First-principles data

crystal	system	functional	remark	enthalpy relative to the separated reactants at 298 K [kJ/mol]
the reactant complex of the gas-phase ligand exchange WCl6 + AlH3 → WHCl5 + AlH2Cl	singlet	r2SCAN-D4//ωB97X-D3(BJ)	not checked against measurements	-37.0
prereaction complex for the ligand exchange MoO2I2(g) + BH3(g) → MoH(O)2I(g) + BH2I(g)	singlet spin state	PW6B95-D3(BJ)//ωB97X-D3(BJ)	not checked against measurements	-95.8
the reactant complex of the gas-phase ligand exchange Sn(N(CH3)2)4 + AlH3 → SnH(N(CH3)2)3 + AlH2(N(CH3)2)	singlet	PW6B95-D3(BJ)//ωB97X-D3(BJ)	not checked against measurements	-149.7
reactant complex of the gas-phase oxidative addition Ir(C2H4)Cp + CH3OH → IrH(C2H4)(CH3O)Cp	singlet spin state	PW6B95-D3(BJ)//ωB97X-D3(BJ)	not checked against measurements	-64.6
the reactant complex of the gas-phase reaction HfCp2Cl2 + B(OH)(OSiH3)2 → Hf(OB(OSiH3)2)CpCl2 + CpH	singlet; second reactant: a molecular model of boron's hydroxyl; surface modeled: silica	PBE0-D3(BJ)//ωB97X-D3(BJ)	not checked against measurements	-32.3
reactant complex of the gas-phase reaction HfCpCl3 + Si(NH2)(OSiH3)3 → Hf(NH2)Cl3 + Si(OSiH3)3(cyclo[CHCHCHCHCH])	singlet; second reactant: a molecular model of an amino group on oxide; surface modeled: silicon oxynitride	PW6B95-D3(BJ)//ωB97X-D3(BJ)	not checked against measurements	-65.9
intermediate formed when HfF4 undergoes gas-phase ligand exchange with BH3 to yield HfHF3 and BH2F	singlet, with both the reactant and the product bonds	ωB97M-V//ωB97X-D3(BJ)	not checked against measurements	-66.2
the reactant complex of the gas-phase reaction Hf(CH3)2Cp2 + HOSiH2OSiH2OH → Hf(OSiH2OSiH2OH)(CH3)Cp2 + CH4	singlet; path: proton relay through the neighboring OH; second reactant: a molecular model of a pair of neighbouring silanols; surface modeled: silica	PBE0-D3(BJ)//ωB97X-D3(BJ)	not checked against measurements	-29.8
prereaction complex for the ligand exchange NbI5(g) + AlCl3(g) → NbClI4(g) + AlCl2I(g)	singlet spin state	PBE0-D3(BJ)//ωB97X-D3(BJ)	not checked against measurements	-68.1
prereaction complex for the ligand exchange Rh(CH2CHCH2)(CO)2(g) + BH3(g) → RhH(CO)2(g) + BH2CH2CHCH2(g)	singlet spin state	PW6B95-D3(BJ)//ωB97X-D3(BJ)	not checked against measurements	-48.5
intermediate formed when Ga(CH3)3 undergoes gas-phase ligand exchange with Al(C2H5)3 to yield Ga(C2H5)(CH3)2 and Al(C2H5)2(CH3)	singlet, with both the reactant and the product bonds	ωB97M-V//ωB97X-D3(BJ)	not checked against measurements	-64.7
intermediate formed when MoCl4 undergoes gas-phase ligand exchange with AlI3 to yield MoCl3I and AlClI2	2S + 1 = 3, old and new bonds coexisting	r2SCAN-D4//ωB97X-D3(BJ)	not checked against measurements	-73.5
prereaction complex for the ligand exchange MoF6(g) + Al(C2H5)3(g) → Mo(C2H5)F5(g) + Al(C2H5)2F(g)	singlet spin state	ωB97M-V//ωB97X-D3(BJ)	not checked against measurements	-22.2
the product complex of the gas-phase ligand exchange RhCl(CO)2 + AlI3 → RhI(CO)2 + AlClI2	singlet	PBE0-D3(BJ)//ωB97X-D3(BJ)	not checked against measurements	-221.3
reactant complex of the gas-phase insertion MoH2Cp2 + SiH2 → MoH(SiH3)Cp2	singlet spin state	PBE0-D3(BJ)//ωB97X-D3(BJ)	not checked against measurements	-116.9
reactant complex of the gas-phase abstraction CuI + CH3 → Cu + CH3I	S = 1/2	ωB97M-V//ωB97X-D3(BJ)	not checked against measurements	-102.0
intermediate formed when TaF5 undergoes gas-phase ligand exchange with AlH3 to yield TaHF4 and AlH2F	singlet, with both the reactant and the product bonds	r2SCAN-D4//ωB97X-D3(BJ)	not checked against measurements	-131.1
pre-reaction complex of the gas-phase silylation IrCl3 + SiH4 → Ir(SiH3)Cl2 + HCl	spin triplet	ωB97M-V//ωB97X-D3(BJ)	not checked against measurements; strong spin-orbit coupling is left out	-98.2
reactant complex of the gas-phase oxidative addition Ru(C2H5)Cp(CO) + Si2H6 → Ru(C2H5)(SiH3)2Cp(CO)	singlet spin state	PW6B95-D3(BJ)//ωB97X-D3(BJ)	not checked against measurements	-91.7
product complex of the gas-phase protolysis Ir(MeCp)(chd) + CH3OH → Ir(CH3O)(chd) + MeCpH	singlet; MeCpH: 1-methylcyclopentadiene, chd: 1,3-cyclohexadiene	PBE0-D3(BJ)//ωB97X-D3(BJ)	not checked against measurements	80.8
pre-reactive complex in the gas-phase insertion reaction of TiF4 with SiF2 to give Ti(SiF3)F3	singlet spin state	r2SCAN-D4//ωB97X-D3(BJ)	not checked against measurements	-30.7
intermediate formed en route from PtCl2(CO)2 and SiH2Cl2 to Pt(SiHCl2)Cl(CO)2 and HCl in the gas phase	singlet, with only the breaking Pt–Cl and forming Pt–Si bonds present among the reacting bonds	PW6B95-D3(BJ)//ωB97X-D3(BJ)	not checked against measurements	33.3
the reactant complex of the gas-phase protolysis AlH(CH3)2 + HCOOH → AlH(HCOO)(CH3) + CH4	singlet	PW6B95-D3(BJ)//ωB97X-D3(BJ)	not checked against measurements	-80.3
an intermediate of the gas-phase ligand exchange Cu(Me-amd) + SiH3N(CH3)2 → Cu(N(CH3)2) + SiH3N(C(CH3)(NCH3))(CH3)	singlet, with both the old and the new bonds; Me-amd: N,N'-dimethylacetamidinate	PBE0-D3(BJ)//ωB97X-D3(BJ)	not checked against measurements	-116.4
gas-phase WOF4 + Al(CH3)3 ligand-exchange product complex before dissociation into WO(CH3)F3 and Al(CH3)2F	singlet spin state	PBE0-D3(BJ)//ωB97X-D3(BJ) (ωB97X-V for some structures)	not checked against measurements	-175.3
post-reactive complex in the gas-phase abstraction reaction of CoCl2 with SiH3 to give CoCl and SiH3Cl	spin triplet	PBE0-D3(BJ)//ωB97X-D3(BJ)	not checked against measurements	-167.8
post-reactive complex in the gas-phase abstraction reaction of WO2Cl2 with SiH3 to give WO2Cl and SiH3Cl	S = 1/2	PBE0-D3(BJ)//ωB97X-D3(BJ)	not checked against measurements; strong spin-orbit coupling is left out	-44.6
the reactant complex of the gas-phase abstraction Ir(EtCp)(chd) + H → Ir(cyclo[CH2CHCHCHCHCH])(EtCp) + H2	doublet; chd: 1,3-cyclohexadiene	ωB97M-V//ωB97X-D3(BJ)	not checked against measurements	-110.1
product complex of the gas-phase reaction HfCpCl3 + SiH(OSiH3)3 → Hf(Si(OSiH3)3)Cl3 + CpH	singlet; second reactant: a molecular model of a hydride; surface modeled: silica	PBE0-D3(BJ)//ωB97X-D3(BJ)	not checked against measurements	173.8
product complex of the gas-phase ligand exchange Ir(C2H4)2Cp + Al(CH3)3 → Ir(C2H4)2(CH3) + Al(CH3)2Cp	singlet spin state	PBE0-D3(BJ)//ωB97X-D3(BJ)	not checked against measurements	18.4
gas-phase NbF5 + SiH2Cl2 ligand-exchange product complex before dissociation into NbClF4 and SiH2ClF	singlet spin state	PW6B95-D3(BJ)//ωB97X-D3(BJ)	not checked against measurements	-44.9
product complex of the gas-phase reaction Hf(CH3O)3Cp + HOSiH2OSiH2OH → Hf(OSiH2OSiH2OH)(CH3O)3 + CpH	singlet; path: direct proton transfer from the second OH; second reactant: a molecular model of a pair of neighbouring silanols; surface modeled: silica	PW6B95-D3(BJ)//ωB97X-D3(BJ)	not checked against measurements	-77.3